DFT results

Formula	Symmetry	Theory	Electron effective mass m* [m_0]
monoclinic RbCuWS4	P2_1/m	r2SCAN+rVV10	1.70